Compound	Case	Theory	Remark	2D stress component parallel to the metal–oxygen chains, tensile positive [N/m]	σ_2D along the halogen-bridged axis (tensile > 0) [N/m]
single layer of NbOI2-type NbOI2	relaxed from an initially polar configuration at a biaxial strain of +4%	LDA	not checked against measurements	3.85	2.66